Computed values

Cl⁻/ZrCl₄(py) DEA channel (gas phase, ZrCl₃(py) as the neutral fragment), py: pyridine
functional: ωB97M-V//ωB97X-D3(BJ)
remark: not checked against measurements
thermochemical threshold energy at 0 K: 1.05 eV

amorphous InGaZnO4 of low density (5.24 g/cm³), O atom (bonded to 2 Ga and 1 Zn; 3.68 Å from the defect) at interstitial H (charge -1; as a hydroxyl; nearest metals Zn at 2.5 Å, In at 2.7 Å, In at 2.7 Å, Zn at 3.1 Å and In at 3.3 Å)
functional: LAK on r2SCAN geometries
remark: such values missed their lab check; a learned potential made the glass; it may ionize in a larger cell; metals trap two of the electrons, and in HSE06 such forms are almost never as stable as charge +1; includes a lasting rearrangement of the glass
quadrupole coupling C_Q of ¹⁷O: 4.84 MHz